{"compound": "Al–F bond cleavage in adsorbed AlF on Mo(111), leaving Al* and F*", "method": "r2SCAN+rVV10//rev-vdW-DF2", "remark": "this method puts whole depositions too far uphill", "energy of reaction with all species adsorbed separately [eV]": 0.22}
{"compound": "bare Cu(111) slab", "system": "surface Cu atom (bonded to 9 Cu, and to O of the adsorbate; level with the adsorbate-free surface's top heavy atom; one of 3 alike) beside intact adsorbed OH, coverage 1.14 per nm²", "method": "PBEsol ΔSCF on r2SCAN+rVV10 geometries", "Cu 2p3/2 core-level binding energy (CLBE, Fermi-level reference, aligned to one measured peak) [eV]": 932.40, "Cu 2p3/2 chemical shift referenced to the substrate's own Cu 2p3/2 line [eV]": -0.41}
{"compound": "gas-phase dissociation 1,3,5-C6H3F3⁺ → C6H3F2⁺ (SMILES Fc1c[c]cc(F)c1) + F", "system": "parent molecule: 1,3,5-trifluorobenzene", "method": "ωB97M-V//ωB97X-D3(BJ)", "remark": "not checked against measurements", "dissociation energy D_0 [eV]": 4.87}
{"compound": "a-InZnO (In:Zn = 1:2)", "system": "Zn atom (bonded to 4 O; 3.05 Å from the defect) at interstitial H (charge -1; as H on metal; nearest metals Zn at 1.5 Å, In at 2.2 Å, Zn at 2.5 Å, In at 2.6 Å and Zn at 2.8 Å)", "method": "r2SCAN", "remark": "such values missed their lab check; a learned potential made the glass; usually not the lowest form at this charge; includes a lasting rearrangement of the glass", "⁶⁷Zn NQCC (C_Q) [MHz]": 11.2, "asymmetry ηQ of the quadrupole coupling tensor": 0.59}
{"compound": "polar o-ZrO2 with 6.25% of the cations replaced by Be and 3.12% of the O sites left vacant as compensation", "system": "stress-free, one quasi-random Zr30Be2O62 cell, uniform polarization reversal through the tetragonal structure", "method": "HSE06 on r2SCAN+rVV10 geometries", "remark": "not checked against measurements; the tetragonal structure is distorted; the reversed state isn't stable", "energy barrier to the tetragonal phase [meV per formula unit]": 32.2}
{"compound": "a-GaZnO (Ga:Zn = 1:1)", "system": "Ga atom (neighbours O at 1.80, 1.83 and 1.84 Å; nearest metal Ga at 2.60 Å; 1.94 Å from the defect) at an O vacancy (charge +1; the missing O was bonded to 3 Ga; nearest metals Ga at 1.6 Å, Ga at 1.9 Å, Ga at 2.7 Å, Zn at 3.2 Å and Zn at 3.2 Å)", "method": "r2SCAN", "remark": "not checked against measurements; a learned potential made the glass; this method's Ga and In couplings were 30 to 70% too small in two measured radicals; the isotropic part lacks core polarization; this form is never the stable one in HSE06", "⁶⁹Ga isotropic HFC constant [MHz]": 690, "principal value of A(⁶⁹Ga) with the smallest magnitude [MHz]": 632, "intermediate-magnitude principal component of the gallium-69 hyperfine interaction [MHz]": 633, "gallium-69 principal hyperfine parameter A of largest magnitude [MHz]": 805}
{"compound": "α-quartz SiO2", "space_group": "P3221", "system": "Y on Si's site, net spin 1 μB at charge 0 and 0 μB at charge -1", "method": "HISS", "remark": "it has rearranged away from the named sites; one vibration describes it poorly; the carrier changes its orbital on the way; from an extrapolated curve; such barriers missed their lab check, and real ones can be far lower", "classical hole trapping barrier from configuration-coordinate potential energy curves, defect charge -1 before capture [eV]": 0.18}
{"compound": "TiAl", "space_group": "P4/mmm", "system": "L10 structure, in tension along [001], other stresses relaxed", "method": "r2SCAN", "true stress σ at a tensile strain of 15% [GPa]": 17.9, "true stress σ at a tensile strain of 17.5% [GPa]": 20.8}
{"compound": "amorphous In-Zn oxide (In:Zn = 1:1)", "system": "O atom (bonded to 1 In and 3 Zn; 3.19 Å from the defect) at an O vacancy holding one H (charge +1; as H on metal; the missing O was bonded to 1 In and 3 Zn; nearest metals Zn at 1.9 Å, Zn at 2.0 Å, Zn at 2.1 Å, Zn at 2.7 Å and In at 3.0 Å)", "method": "LAK on r2SCAN geometries", "remark": "such values missed their lab check; a learned potential made the glass; includes a lasting rearrangement of the glass", "¹⁷O quadrupolar coupling constant C_Q [MHz]": -1.60}
{"compound": "CCHCH2CCCHCHC adsorbed on Ir(211)", "method": "rev-vdW-DF2", "remark": "this method missed its lab check", "E_form using CH4 gas and H2 gas as references [eV]": 7.10}
{"compound": "bare Pt(111)", "system": "MoCl5 adsorbed on a full inhibitor layer of aniline (bound by aniline → aniline*; 1.8 per nm²), 1.67 nm² cell", "method": "r2SCAN+rVV10", "remark": "not checked against measurements", "molecular adsorption energy, E(surface + molecule) − E(surface) − E(molecule) [eV]": -2.45}
{"compound": "a-InGaZnO4 at a low density of 5.24 g/cm³", "system": "Zn atom (bonded to 4 O at 1.94 to 2.18 Å), defect-free, quenched sample 8", "method": "r2SCAN with semicore states", "remark": "such values missed their lab check; a learned potential made the glass", "⁶⁷Zn NQCC (C_Q) [MHz]": 35.3}